Simulation summary

DFT (r2SCAN) run on Sc5Rh2 (space group C2/c) finished: DOS at the Fermi level = 1.02 per eV per atom